When a neutral Al interstitial in CaPtAuAl2 (P4/nmm) (30-atom cell, from the pure elements) is calculated with PET-OMat-S (machine-learned potential) (remark: doubtful: a label or description may not fit the structure that was computed), the formation energy is 1.05 eV.